DFT results

Calculations on the (11-20) surface of CdZnS2 (P3m1) (5.9 Å film) with HSE06+D3(BJ) yield an electron affinity (EA) of 3.34 eV.
With PBE, we obtain for the elemental silicon(001) surface (C2/m, No. 12) (7.9 Å film, hydrogen-capped) an electron affinity (EA) of 3.76 eV.
Calculations on the (110) surface of LiSi2N3 (Cmc21) (13.8 Å film) with PBEsol yield an electron affinity (EA) of 1.88 eV.
Measurements on the (110) surface of GaSb (F-43m) find an electron affinity of 4.06 eV (single crystal, (110) face, photoelectric threshold minus gap). With r2SCAN+D4, we obtain for the gallium(III) antimonide(110) surface (6.6 Å film) an electron affinity (EA) of 4.56 eV.
With PBE, we obtain for the (100) surface of LaSi2NbO8 (I-4m2) (3.4 Å film) an electron affinity (EA) of 5.53 eV.
Calculations on the SnGeSi(11-20) surface (P3m1, No. 156) (6.2 Å film, hydrogen-capped) with r²SCAN yield an electron affinity (EA) of 3.23 eV.
When HfO2 (phase not stated) is measured, the electron affinity is 2.7 eV. Calculations on the m-hafnium(IV) oxide(010) surface (10.4 Å film) with RPBE yield an electron affinity (EA) of 1.85 eV.
With vdW-DF-cx, we obtain for the In3PAsSb(100) surface (Imm2, No. 44) (8.9 Å film) an electron affinity (EA) of 4.00 eV.